{"formula": "GaAl2PAs2", "sg": "P3m1", "case": "+1.5% biaxial strain in the (0001) plane", "xc": "PBE", "energy relative to the unstrained structure [meV/atom]": 4.820, "half-trace of the in-plane stress tensor (compression negative) [GPa]": 2.265}
{"formula": "HfSi8Ti2Zr", "sg": "Amm2, orthorhombic", "case": "(001) in-plane biaxial strain of -1%", "xc": "PET-OMat-S (machine-learned potential)", "energy relative to the unstrained structure [meV/atom]": 2.761, "half-trace of the in-plane stress tensor (compression negative) [GPa]": -2.883}
{"formula": "MoO9W2", "sg": "P-3m1, trigonal", "case": "(0001) in-plane biaxial strain of +3%", "xc": "PET-OMat-S (machine-learned potential)", "energy relative to the unstrained structure [meV/atom]": 22.15, "half-trace of the in-plane stress tensor (compression negative) [GPa]": 8.165}
{"formula": "Sr2CdFeO4", "sg": "I4/mmm", "case": "-2.4% biaxial strain in the (100) plane", "xc": "PET-OMat-S (machine-learned potential)", "energy relative to the unstrained structure [meV/atom]": 11.24, "half-trace of the in-plane stress tensor (compression negative) [GPa]": -5.144}
{"formula": "SrCaTi2O6", "sg": "Cmmm", "case": "-2% biaxial strain in the (001) plane", "xc": "r2SCAN", "remark": "doubtful", "energy relative to the unstrained structure [meV/atom]": 9.702}
{"formula": "Sb2Sn3Te6", "sg": "C2/m, monoclinic", "case": "(010) in-plane biaxial strain of +1.5%", "xc": "PET-OMAD-S (machine-learned potential)", "energy relative to the unstrained structure [meV/atom]": 4.185, "half-trace of the in-plane stress tensor (compression negative) [GPa]": 1.363}
{"formula": "platinum", "case": "(111) in-plane biaxial strain of +1.2%", "xc": "PET-OMAD-S (machine-learned potential)", "energy relative to the unstrained structure [meV/atom]": 3.120, "half-trace of the in-plane stress tensor (compression negative) [GPa]": 2.796}
{"formula": "MoSe8Ta2W", "sg": "Pmm2, orthorhombic", "case": "(010) in-plane biaxial strain of +2.4%", "xc": "PBE+D3(BJ)", "energy relative to the unstrained structure [meV/atom]": 13.49, "half-trace of the in-plane stress tensor (compression negative) [GPa]": 4.391}
{"formula": "La4O12Ti3", "sg": "R-3, rhombohedral", "case": "-2.25% biaxial strain in (0001), no Poisson relaxation", "xc": "CHGNet 0.3.0+D3(BJ) (machine-learned potential)", "energy relative to the unstrained structure [meV/atom]": 15.02, "half-trace of the in-plane stress tensor (compression negative) [GPa]": -9.348}
{"formula": "L12 FePd3", "case": "+2.4% biaxial strain in (001), no Poisson relaxation", "xc": "MEAM (force field)", "energy relative to the unstrained structure [meV/atom]": 17.63, "half-trace of the in-plane stress tensor (compression negative) [GPa]": 7.743}
{"formula": "ZnCdSi2O6", "sg": "Cm", "case": "+1.5% biaxial strain in the (010) plane, other dimensions held", "xc": "PBEsol", "energy relative to the unstrained structure [meV/atom]": 5.684, "half-trace of the in-plane stress tensor (compression negative) [GPa]": 6.503}
{"formula": "CoMoSi2Zr", "sg": "I-4m2, tetragonal", "case": "(001) in-plane biaxial strain of +1%", "xc": "MACE-MPA-0 (machine-learned potential)", "energy relative to the unstrained structure [meV/atom]": 1.725, "half-trace of the in-plane stress tensor (compression negative) [GPa]": 1.785}
{"formula": "Al2InO6Y", "sg": "R32, rhombohedral", "case": "(0001) in-plane biaxial strain of -1%", "xc": "PBE", "energy relative to the unstrained structure [meV/atom]": 3.228, "half-trace of the in-plane stress tensor (compression negative) [GPa]": -4.855}
{"formula": "AlInN2", "sg": "P3m1, trigonal", "case": "ε = +1% along [0001], all other strain components zero", "xc": "SevenNet-l3i5 (machine-learned potential)", "energy relative to the unstrained structure [meV/atom]": 1.171, "uniaxial normal stress (compression negative) [GPa]": 2.814}
{"formula": "Cr2MoSi6", "sg": "C222, orthorhombic", "case": "(001) in-plane biaxial strain of -1.6%", "xc": "PET-OMAD-S+D3(BJ) (machine-learned potential)", "energy relative to the unstrained structure [meV/atom]": 8.874, "half-trace of the in-plane stress tensor (compression negative) [GPa]": -7.841}
{"formula": "SiGeO4", "sg": "Cmmm", "case": "+1.5% uniaxial strain along [001]", "xc": "PET-OMAD-S (machine-learned potential)", "energy relative to the unstrained structure [meV/atom]": 2.847, "uniaxial normal stress (compression negative) [GPa]": 6.939}
{"formula": "AlAsInP", "sg": "Pmm2, orthorhombic", "case": "under uniaxial strain of -0.5% in the [001] direction", "xc": "PBEsol", "energy relative to the unstrained structure [meV/atom]": 0.114, "uniaxial normal stress (compression negative) [GPa]": -0.298}
{"formula": "C40 tantalum digermanide", "case": "under uniaxial strain of +1.5% in the [0001] direction", "xc": "optB88-vdW", "remark": "doubtful", "energy relative to the unstrained structure [meV/atom]": 3.787}
{"formula": "BaO2Sr", "sg": "R-3m, rhombohedral", "case": "(11-20) in-plane biaxial strain of -2.4%", "xc": "PET-OMat-S (machine-learned potential)", "energy relative to the unstrained structure [meV/atom]": 11.04, "half-trace of the in-plane stress tensor (compression negative) [GPa]": -3.807}
{"formula": "ZrTiO4", "sg": "I-4m2", "case": "+2% biaxial strain in the (001) plane", "xc": "PBE", "energy relative to the unstrained structure [meV/atom]": 7.746, "half-trace of the in-plane stress tensor (compression negative) [GPa]": 4.899}
{"formula": "Ba2ZrTiO6", "sg": "P4/mmm", "case": "+1.2% biaxial strain in the (001) plane", "xc": "PBE", "remark": "doubtful: it includes the strain energy of another functional's geometry", "energy relative to the unstrained structure [meV/atom]": -5.733}
{"formula": "Co2NiRuSi8", "sg": "Cmmm, orthorhombic", "case": "(001) in-plane biaxial strain of -2%", "xc": "GFN1-xTB (tight binding)", "remark": "doubtful: it relaxed to a cell whose proportions differ from the given one's by over 8%", "energy relative to the unstrained structure [meV/atom]": 5.542, "half-trace of the in-plane stress tensor (compression negative) [GPa]": -3.070}
{"formula": "Ge6PbSn", "sg": "Pm, monoclinic", "case": "(100) in-plane biaxial strain of -1%", "xc": "GFN1-xTB (tight binding)", "energy relative to the unstrained structure [meV/atom]": 1.610, "half-trace of the in-plane stress tensor (compression negative) [GPa]": -1.012}
{"formula": "NaNiSe2", "sg": "C2/c, monoclinic", "case": "(001) in-plane biaxial strain of +1%", "xc": "PET-OMat-S (machine-learned potential)", "remark": "doubtful: it relaxed to a cell whose proportions differ from the given one's by over 8%", "energy relative to the unstrained structure [meV/atom]": 0.891, "half-trace of the in-plane stress tensor (compression negative) [GPa]": 0.637}
{"formula": "BaO9Sr2Ti3", "sg": "P-3m1, trigonal", "case": "(0001) in-plane biaxial strain of +0.75%", "xc": "SevenNet-l3i5 (machine-learned potential)", "energy relative to the unstrained structure [meV/atom]": 1.477, "half-trace of the in-plane stress tensor (compression negative) [GPa]": 2.482}
{"formula": "Hf3ZrSe8", "sg": "C2/m", "case": "-1.6% biaxial strain in the (100) plane", "xc": "PBE+D3(BJ)", "energy relative to the unstrained structure [meV/atom]": 5.712, "half-trace of the in-plane stress tensor (compression negative) [GPa]": -2.311}
{"formula": "Ga2InO6Sc", "sg": "R3, rhombohedral", "case": "(0001) in-plane biaxial strain of -1%", "xc": "PET-OMAD-S (machine-learned potential)", "energy relative to the unstrained structure [meV/atom]": 2.553, "half-trace of the in-plane stress tensor (compression negative) [GPa]": -3.823}
{"formula": "B7N8Sc", "sg": "Cm, monoclinic", "case": "under uniaxial strain of +2% in the [010] direction", "xc": "GFN1-xTB (tight binding)", "energy relative to the unstrained structure [meV/atom]": 7.515, "uniaxial normal stress (compression negative) [GPa]": 13.11}
{"formula": "ZnO", "sg": "P4/mmm", "case": "-1% biaxial strain in the (001) plane", "xc": "LDA+U", "energy relative to the unstrained structure [meV/atom]": 6.169, "half-trace of the in-plane stress tensor (compression negative) [GPa]": -6.241}
{"formula": "AlAs6Ga6Sb", "sg": "Cm, monoclinic", "case": "(001) in-plane biaxial strain of -0.8%", "xc": "GFN1-xTB (tight binding)", "energy relative to the unstrained structure [meV/atom]": 0.936, "half-trace of the in-plane stress tensor (compression negative) [GPa]": -0.773}
{"formula": "GaInSe3", "case": "atomically thin sheet, -1% in-plane uniaxial strain perpendicular to the shortest lattice vector", "xc": "PBE", "energy relative to the unstrained structure [meV/atom]": 0.613, "σ_2D (uniaxial, tensile positive) [N/m]": -0.661}
{"formula": "LaNb2O8Y", "sg": "P2, monoclinic", "case": "(100) in-plane biaxial strain of +1.5%", "xc": "PET-OMat-S (machine-learned potential)", "energy relative to the unstrained structure [meV/atom]": 4.063, "half-trace of the in-plane stress tensor (compression negative) [GPa]": 3.197}